Computed values

ordered Ba0.25Sr0.75O2 [Pmm2] (+2.25% shear strain between [001] and [100]) was studied in TASK, where its onset of strong absorption (10 per μm) equals 7.737 eV, its reflectance at 589 nm equals 5.281 %, its refractive index at 589 nm equals 1.597, its extinction coefficient at 589 nm equals 0.000, its refractive index at 193 nm equals 1.741 and its extinction coefficient at 193 nm equals 0.008.
Ga5P3Se3 [Pmm2] was studied in GLLB-SC, where its hole mass (harmonic mean over directions) equals 0.631 m_e.